Simulation summary

According to r2SCAN, the lithium gold oxide Li3AuO2 [No. 69] has a formation energy of -1.50 eV per atom. According to PBEsol, PbBi2Te2 [P-3m1] has a formation energy of -0.22 eV per atom. According to r2SCAN, the silver gold iodide AgAuI2 [No. 5] has a formation energy of -0.17 eV per atom. According to PBEsol, intermetallic LiZnIn [No. 187] has a formation energy of -0.16 eV per atom. According to r2SCAN+rVV10, double perovskite Cs2BiInBr6 [Fm-3m] has a formation energy of -1.33 eV per atom. At the r2SCAN level, the cesium tantalum oxide CsTaO3 [No. 148] shows a formation energy of -2.82 eV per atom. At the r2SCAN+rVV10 level, Ag3IBr3Cl [No. 39] shows a formation energy of -0.36 eV per atom. Experimentally, SrBr2 (P4/n) has a formation enthalpy of -717.6 kJ/mol (298 K). At the r2SCAN level, SrBr2 [P-3m1] shows a formation energy of -2.38 eV per atom.